PBEsol gives Cr₆Rh₅Pt (space group #71) (remark: doubtful) a lattice parameter a of 3.703 Å, a lattice constant b of 7.327 Å, a cell length c of 11.16 Å, a volumetric mass density of 11.20 g/cm^3, a mean nearest-neighbour (NN) spacing of 2.587 Å and a minimum nearest-neighbour distance of 2.578 Å.
r2SCAN predicts that an Al atom occupying a Si lattice site (Al_Si) (site 7 of 10) in SnGeSi₁₀ (space group #25) (sublattice concentration 1/20) has a lattice parameter a of 3.932 Å, a lattice constant b of 3.918 Å, a cell length c of 16.86 Å, an average bond length at the dopant site (4 nearest neighbors) of 2.447 Å and an atomic volume change ΔΩ/Ω_0 of 1.080 %.
r2SCAN gives N substituting for Te in Zr5Te4 (space group I4/m) (1 in 12) a lattice parameter a of 10.93 Å, a cell length c of 3.786 Å, an average bond length at the dopant site (6 nearest neighbors) of 2.501 Å and an atomic volume change ΔΩ/Ω_0 of -1.281 %.
r2SCAN gives W substituting for Pb in rock-salt PbTe (space group Fm-3m) (1 in 16) a lattice parameter a of 6.495 Å, an average bond length at the dopant site (6 nearest neighbors) of 2.912 Å and an atomic volume change ΔΩ/Ω_0 of -1.873 %.
r2SCAN predicts that a Ni atom occupying a Pd lattice site (Ni_Pd) in HfPdCu (space group #129) (sublattice concentration 1/8) has a lattice parameter a of 3.376 Å, a cell length c of 8.314 Å, an average bond length at the dopant site (10 nearest neighbors) of 2.763 Å and an atomic volume change ΔΩ/Ω_0 of -1.138 %.
r2SCAN predicts that Pd substituting for Ir in TaIr2Cu (space group I4/mmm) (1 in 16) has a lattice parameter a of 4.016 Å, a cell length c of 7.173 Å, an average bond length at the dopant site (12 nearest neighbors) of 2.749 Å and an atomic volume change ΔΩ/Ω_0 of 0.073 %.
PBEsol gives a Pd atom occupying a Ni lattice site (Pd_Ni) in Ca₃NiGa₃ (space group #2) (sublattice concentration 1/4) a lattice parameter a of 4.160 Å, a lattice constant b of 5.861 Å, a cell length c of 14.00 Å, an average bond length at the dopant site (4 nearest neighbors) of 2.547 Å and an atomic volume change ΔΩ/Ω_0 of 1.009 %.
PBEsol gives Ca substituting for Ba in BaYMnS4 (space group P21/m) (1 in 4) a lattice parameter a of 6.479 Å, a lattice constant b of 6.039 Å, a cell length c of 8.322 Å, an average bond length at the dopant site (8 nearest neighbors) of 3.094 Å and an atomic volume change ΔΩ/Ω_0 of -2.194 %.